{"compound": "IrRh₂In₄", "space_group": "R3̄m", "method": "MACE-MPA-0 (machine-learned potential)", "lowest zone-centre optic mode frequency (negative when imaginary) [cm⁻¹]": 74.43}
{"compound": "TaNi₄Ga", "space_group": "C2/m", "method": "MACE-MPA-0 (machine-learned potential)", "lowest zone-centre optic mode frequency (negative when imaginary) [cm⁻¹]": -32.85}